Simulation summary

PET-OMat-S (machine-learned potential) run on L12 Pd₃Mn, neutral Pd antisite on the Mn site (Pd(Mn)), 32-atom cell, Mn-rich finished: defect formation enthalpy ΔH_f = 1.30 eV
vdW-DF3-opt1 run on Ir₄YSr in F4̄3m, neutral Y antisite on the Ir site (Y(Ir)), 24-atom cell, from the pure elements finished: defect formation enthalpy ΔH_f = 1.15 eV
r2SCAN+SOC run on Pb₂PtCaO₆ in Cmmm, neutral H at an interstitial site (Hᵢ), 30-atom cell, from the pure elements (remark: doubtful: it includes the strain energy of another functional's geometry) finished: defect formation enthalpy ΔH_f = -0.40 eV
PET-OMAD-S+D3(BJ) (machine-learned potential) run on Ga₅In₃Se₆S₂ in P3m1, neutral Li at an interstitial site (Liᵢ), 48-atom cell, from the pure elements finished: defect formation enthalpy ΔH_f = -1.19 eV
r²SCAN run on Ta₂Hf₅C₇ in P1̄, neutral Ta antisite on the Hf site (Ta(Hf)) (site 2 of 3), 28-atom cell, from the pure elements finished: defect formation enthalpy ΔH_f = 0.82 eV
PET-OMat-S (machine-learned potential) run on YSc4 in C2/m, neutral Sc vacancy, 30-atom cell, Y-rich finished: defect formation enthalpy ΔH_f = 1.64 eV
PET-MAD-S 1.6 (machine-learned potential) run on Ni₂Ti₄P₃ in Amm2, neutral Ti monovacancy (V(Ti)) (site 3 of 3), 36-atom cell, from the pure elements finished: defect formation enthalpy ΔH_f = 2.54 eV
vdW-DF2 run on In3Ga2Al2P7 in R3m, neutral P vacancy (site 5 of 7), 42-atom cell, from the pure elements (remark: doubtful: it includes the strain energy of another functional's geometry) finished: defect formation enthalpy ΔH_f = 2.13 eV
SevenNet-0 (machine-learned potential) run on Zn₃Mg₂S₅ in I4̄m2, neutral O at an interstitial site (Oᵢ), 50-atom cell, from the pure elements (remark: doubtful) finished: defect formation enthalpy ΔH_f = -0.58 eV
PBEsol run on YRuIrSi2 in I-4m2, neutral Y vacancy, 25-atom cell, from the pure elements finished: defect formation enthalpy ΔH_f = 5.08 eV
SevenNet-l3i5 (machine-learned potential) run on NiCo₃La₂Si₄ in P4̄m2, neutral Ni antisite on the Co site (Ni(Co)) (site 1 of 3), 30-atom cell, from the pure elements finished: defect formation enthalpy ΔH_f = -0.10 eV
PBEsol run on Ga₂In₂ScN₅ in R3m, neutral O at an interstitial site (Oᵢ), 30-atom cell, from the pure elements finished: defect formation enthalpy ΔH_f = 0.24 eV
LDA run on SnGe₅ in P3̄m1, neutral Ge monovacancy (V(Ge)) (site 3 of 5), 36-atom cell, Sn-rich (remark: doubtful: it includes the strain energy of another functional's geometry) finished: defect formation enthalpy ΔH_f = 2.60 eV
PBEsol run on Zr4Nb2C3N3 in C2/m, neutral C-on-N antisite (site 1 of 2), 36-atom cell, from the pure elements finished: defect formation enthalpy ΔH_f = 1.94 eV
MACE-MPA-0 (machine-learned potential) run on MoIr2Co in Amm2, neutral Co vacancy, 32-atom cell, from the pure elements finished: defect formation enthalpy ΔH_f = 1.97 eV
PBEsol run on Pt₇Mn in I4/mmm, neutral Pt monovacancy (V(Pt)) (site 1 of 3), 32-atom cell, Mn-rich (remark: doubtful) finished: defect formation enthalpy ΔH_f = 1.19 eV
SevenNet-0+D3(BJ) (machine-learned potential) run on AgCaAsO₄ in Cmcm, neutral As antisite on the Ag site (As(Ag)), 28-atom cell, from the pure elements finished: defect formation enthalpy ΔH_f = 1.38 eV
HSE06+D3(BJ) run on InTeI in C2/m, neutral Te antisite on the I site (Te(I)), 36-atom cell, from the pure elements (remark: doubtful: it includes the strain energy of another functional's geometry) finished: defect formation enthalpy ΔH_f = 2.08 eV
HSE06 run on Au5SiSb in P4/mmm, neutral Sb interstitial, 28-atom cell, from the pure elements (remark: doubtful: it includes the strain energy of another functional's geometry) finished: defect formation enthalpy ΔH_f = 2.42 eV
PBEsol run on Ge₅Si₅C₂ in P1, neutral Ge monovacancy (V(Ge)) (site 2 of 5), 48-atom cell, from the pure elements finished: defect formation enthalpy ΔH_f = 0.51 eV
MACE-MPA-0 (machine-learned potential) run on Nb₃C₂ in R3̄c, neutral Nb interstitial (Nbᵢ), 40-atom cell, C-rich finished: defect formation enthalpy ΔH_f = 6.99 eV
HSE06+D3(BJ) run on Sn₃HfS₇Se in Cm, neutral Se antisite on the S site (Se(S)) (site 2 of 7), 24-atom cell, from the pure elements (remark: doubtful: it includes the strain energy of another functional's geometry) finished: defect formation enthalpy ΔH_f = 0.30 eV
HSE06 run on Sc3AlO6 in C2/m, neutral Sc vacancy (6-fold site), 40-atom cell, from the pure elements (remark: doubtful: it includes the strain energy of another functional's geometry) finished: defect formation enthalpy ΔH_f = 13.21 eV
r2SCAN+SOC run on AlTa₆Ge in Pm3̄, neutral Ge antisite on the Ta site (Ge(Ta)), 32-atom cell, from the pure elements (remark: doubtful: it includes the strain energy of another functional's geometry) finished: defect formation enthalpy ΔH_f = -0.10 eV